{"compound": "MgO (magnesium oxide)", "space_group": "Fm-3m", "system": "H interstitial", "method": "r²SCAN", "(-1/+1) defect level above the top of the valence band [eV]": 4.03}
{"compound": "Bi3In4S10 (bismuth indium sulfide)", "space_group": "P-1", "system": "N incorporated on the S sublattice, crystallographic site 2i, (x, y, z) = (0.37, 0.52, 0.9)", "method": "HSE06", "remark": "further charges may be stable", "(-1/+3) defect level above the top of the valence band [eV]": 0.55, "(-1/+3) defect level below the bottom of the conduction band [eV]": 1.03}
{"compound": "Sr2Bi2O7 (strontium bismuth oxide)", "space_group": "Imma", "system": "Sn incorporated on the Bi sublattice, Wyckoff 4d, x = 0.25, y = 0.25, z = 0.75", "method": "HSE06", "(-1/+1) defect level above the top of the valence band [eV]": 0.77, "(-1/+1) defect level below the bottom of the conduction band [eV]": 0.90}
{"compound": "Cs4Mg3H10 (cesium magnesium hydride)", "space_group": "Cmce", "system": "Cu incorporated on the Mg sublattice, 4a (0, 0, 0)", "method": "r2SCAN with HSE06 band edges", "remark": "further charges may be stable", "(+2/+3) defect level above the top of the valence band [eV]": 0.54, "(+2/+3) defect level below the bottom of the conduction band [eV]": 3.73, "(+1/+2) defect level above the top of the valence band [eV]": 0.64, "(+1/+2) defect level below the bottom of the conduction band [eV]": 3.63, "(-1/+1) defect level above the top of the valence band [eV]": 2.61, "(-1/+1) defect level below the bottom of the conduction band [eV]": 1.66}